Calculated properties

1. La2PtSe (lanthanum platinum selenide) (#123): PBEsol formation energy from the elements -1.45 eV per atom
2. VCr3SeS5 (P1): r²SCAN (remark: not the ground state) ρ_calc 4.098 g/cc, average nearest-neighbor distance ⟨dNN⟩ 2.411 Å, unit cell dimension a 6.080 Å, unit cell dimension b 6.088 Å, c 6.570 Å, average nearest-neighbor distance around Se (CN = 4) 2.530 Å
3. CuPN2 (#122): GAM computed smallest valence-to-conduction band gap at the same k-point 2.503 eV
4. AgCoPd2As2 (P-4m2): PET-OMat-S (machine-learned potential) (remark: without LO-TO splitting) highest optical phonon frequency at Γ 228 cm⁻¹
5. Cs2TlInBr4 (cesium thallium indium bromide) (#10): r²SCAN computed energy band gap 2.94 eV
6. Hg5SSeTe3 (R3m), +2% uniaxial strain along [0001]: SevenNet-l3i5 (machine-learned potential) (remark: without LO-TO splitting) highest optical phonon frequency at Γ 218 cm⁻¹
7. YScAuAg (F-43m): RPA@r2SCAN formation energy from the elements -0.54 eV per atom
8. Al3BN4 (#160): r²SCAN formation energy from the elements -1.29 eV per atom
9. Sc2InYN4 (scandium indium yttrium nitride) (#99): HSE06 cell volume per atom 12.5 Å3/atom
10. aluminum nitride (AlN) (#216): SCAN computed energy band gap 3.94 eV; vs experiment: band gap 5.34 eV (zincblende)
11. Cu7Ag (Fm-3m): r²SCAN cell volume per atom 12.2 Å3/atom
12. ZnY2ScN (zinc yttrium scandium nitride) (#123): TM average DOS within approximately ±0.4 eV of the Fermi level 0.622 states/eV per atom